- reaction Rh(CH2CHCH2)(CO)2* → Rh(CH2CHCH)(CO)2* + H* on Si-terminated MnP-type RhSi(011) (axes b < a < c) precovered with 3.8 N(CH3)2 per nm², 1.58 nm² of surface per periodic cell: harmonic transition-state theory on rev-vdW-DF2 (remark: this method missed its lab check on clean surfaces' barriers; may be too fast, as any rise to the separated fragments isn't counted) log10 of the forward rate constant in s⁻¹ at 200 °C -3.7, log10 of the forward rate constant in s⁻¹ at 300 °C -0.6, log10 of the forward rate constant in s⁻¹ at 400 °C 1.6, log10 of the reactive sticking coefficient at 300 °C, neglecting site blocking by the layer -3.1
- one Ne atom on free-standing monolayer 1H-MoS2 with a vacancy of one Mo and three of its S neighbours (cut from the upper face), in its physisorption well on the way out below: r2SCAN+rVV10 (remark: the defect has reconstructed, with an atom moved to another site) net spin magnetic moment μ_s 0.00 Bohr magnetons
- amorphous InGaZnO4 quenched at 270 K/ps, 20 O atoms (those within 4 Å of the defect) at an O vacancy with one H 4.6 Å away (charge +1; as H on metal; the missing O was bonded to 1 In and 3 Zn; the metals nearest to the vacant site are Zn at 1.9 Å, Zn at 2.3 Å, In at 2.6 Å, Zn at 2.9 Å and Ga at 3.2 Å): r2SCAN (remark: not checked against measurements; a learned potential made the glass; includes a lasting rearrangement of the glass; without the cell's charged background, about 0.2 eV higher per unit of positive charge) initial-state ⟨E_B(defect) − E_B(no defect)⟩ for the O 1s level of the same atoms -0.24 eV
- the third transition state in the aqueous cleavage of the In-Sb bond of In(OH)2(H2O)-SbH2 (a cluster model of InSb) by HBr, 3 further explicit waters, etchant at 1 mol/L, its parts already together, a path on which the metal first binds the new group; at this point: In-Sb breaks: B3LYP-D4/C-PCM In(central)–Sb(leaving) bond length 3.427 angstrom, absolute value of the imaginary frequency 34 cm^-1
- monolayer of MoS2, one impact of a neutral 25 eV Ar atom, incident along the normal, aimed at a point 0.1 Å from the highest atom, which is S, on a line that passes 0.10 Å from S at the top and 1.73 Å from Mo 1.6 Å below the top, slab at 0 K, at the moment of the greatest force on the projectile: PBEsol on r2SCAN geometries (remark: not checked against measurements; one trajectory, not a mean) potential energy relative to the slab at rest and the projectile at infinity 11.78 eV
- diamond(111), with one H on each top C atom, after replacing 9.1 H per nm² by Cl, 0.88 nm² cell: HSE06//r2SCAN+rVV10 (remark: r2SCAN+rVV10 missed its lab check on level shifts) vacuum-level shift ΔE_vac from the unmodified surface, with the slab-interior potential as reference 2.32 eV
- gaseous NbF5(thf), name: pentafluoro(tetrahydrofuran)niobium: ωB97X-D3(BJ) maximum F-Nb-O angle 180 degrees
- ordered Hf0.5Zr0.5O2 (space group Pc), tantalum–hydrogen defect pair (Ta_Hf–H_i), atomically ordered alloy, global-minimum geometry for each charge state q: DD-r2SCAN (remark: not checked against measurements) Ω_rel for q = -2 with E_F at the valence-band maximum 4.5 Å3, relaxation volume in charge state -2 with the Fermi level at the conduction band minimum 0.2 Å3, strain derivative of the defect formation energy, dE_f/dε, for biaxial tension in the (001) plane, q = -2, E_F at the VBM -25 meV/%, strain derivative of the defect formation energy under uniaxial tension along [100], charge state -2, Fermi level at the VBM 46 meV/%
- elementary step ScBr2(ads) + H(ads) → ScBr(ads) + HBr(ads) on ScSi(010) (Sc/Si termination, axes c < a < b): optB88-vdW//rev-vdW-DF2 (remark: this method puts whole depositions too far uphill) reaction energy E_rxn, non-interacting separate adsorbates 3.42 eV
- zinc oxide, boron in an interstitial position (B_i), direction-averaged, q = +3, n_def = 1e20 cm⁻³, carrier-phonon scattering not included: HSE06 (partly with r2SCAN force constants) + T-matrix and Boltzmann transport (remark: the same calculation in r2SCAN missed its lab check on dopants that give free carriers; the defect's scattering is probably a little low; rough, as an atom is too loosely held to be harmonic) relative decrease in lattice thermal conductivity κ_L at room temperature 67 %, increase in inverse thermal conductivity at room temperature 37 m K/kW
- amorphous In-Zn oxide (In:Zn = 1:5), O atom (of a hydroxyl; neighbours Zn at 1.99 Å (which has 4 O), Zn at 2.04 Å (4 O), Zn at 2.07 Å (5 O); H at 0.999 Å; 1.0 Å from the defect) at interstitial H (charge +1; as a hydroxyl; nearest metals Zn at 2.3 Å, Zn at 2.4 Å, Zn at 2.6 Å, Zn at 2.7 Å and Zn at 2.8 Å), 1 eV broadening, energy scale calibrated to ZnO's measured peak: LAK with a full core hole on r2SCAN geometries (remark: such values missed their lab check; a learned potential made the glass; includes a lasting rearrangement of the glass) oxygen K-edge photoabsorption onset (defined by σ reaching 0.25 Mb) 533.74 eV, O K-edge absorption centroid position in the 528–548 eV window 540.05 eV, E_peak (O K-edge XAS, peak 1 of 4) 535.9 eV, photon energy of O K-edge absorption peak 2 of 4 539.9 eV, energy of the 3rd of 4 absorption maxima at the oxygen K edge 542.9 eV, location of the 4th of 4 maxima in the O K-edge absorption cross-section 547.0 eV
- SiH3SiHSiH3 adsorbed on Si-terminated CoSi2(111) precovered with 0.7 iPr-dad per nm², 1.49 nm² cell, iPr-dad: 1,4-diisopropyl-1,4-diazabutadiene: rev-vdW-DF2 (remark: a pose with a barely broken bond is lower; an adsorbed state may be short-lived) shortest Si–Co bond length between adsorbate and surface 2.36 angstrom, shortest Si(adsorbate)–Si(surface) bond length 2.83 angstrom, d_max(Si-H) within the adsorbate 1.52 angstrom, intra-adsorbate Si–Si bond length 2.38 angstrom